r2SCAN + T-matrix and Boltzmann transport run on BN (space group F-43m), Hf on B's site, charge +1, no free-carrier scattering, 1e20 defects/cm³ (remark: this method missed its lab check on dopants that give free carriers; the defect's scattering is probably a little low) finished: κL reduction at 300 K = 69 %, added lattice thermal resistivity Δ(1/κL) at 300 K = 2.8 m K/kW
r2SCAN + T-matrix and Boltzmann transport run on Ge (germanium), Mg interstitial (Mgᵢ), 1×10²⁰ cm⁻³ of defects in the +2 charge state, neglecting phonon-carrier scattering (remark: this method missed its lab check on dopants that give free carriers) finished: κL reduction at 300 K = 20 %, added lattice thermal resistivity Δ(1/κL) at 300 K = 4.1 m K/kW